Calculated properties

[TPSS] rhombohedral Cr2 Se2 Te1 (#160): largest spin moment on one atom = 3.080 μB
[r2SCAN meta-GGA] monoclinic C5 Si4 Sn1 (#8), neutral vacancy on the Si sublattice (site 3 of 4), 30-atom cell: largest spin moment on one atom = 0.362 μB
[PBE+U] cubic cesium manganese fluoride (Cs2MnF6) (#225): largest spin moment on one atom = 2.847 μB
[DFT-LDA] tetragonal chromium niobium oxide (CrNbO4) (#119), (100) facet, 7.7 Å film: largest spin moment on one atom = 2.253 μB
[r2SCAN meta-GGA] O3-KCrS2, (11-20) facet, 7.2 Å film: largest spin moment on one atom = 3.164 μB
[DFT (PBE)] zeta-Nb2O5, neutral vacancy on the Nb sublattice, 28-atom cell (remark: doubtful): largest spin moment on one atom = 1.104 μB
[DFT-LDA] tetragonal manganese sulfide (MnS) (#119): largest spin moment on one atom = 4.388 μB [lab value: MnS (α, Fm-3m): ordered moment 5 μB (for Mn, 4.2 K)]
[rSCAN] MgCo2S4 (Fd-3m), I substituting for S, 1 in 16: largest spin moment on one atom = 0.447 μB
[RPBE] monoclinic Co3 Ge2 Hf2 Si1 Ti1 (#6) (remark: doubtful): largest spin moment on one atom = 0.277 μB
[HSE06 hybrid DFT] monoclinic hafnium titanium vanadium nitride (Hf2TiVN4) (#10): largest spin moment on one atom = 1.850 μB
[HSE06 hybrid DFT] indium gallium selenide (InGaSe2), Pb dopant on an In site in a sheet, 1 in 9: largest spin moment on one atom = 0.207 μB
[DFT (PBEsol)] TiNbO4 (F222): largest spin moment on one atom = 0.296 μB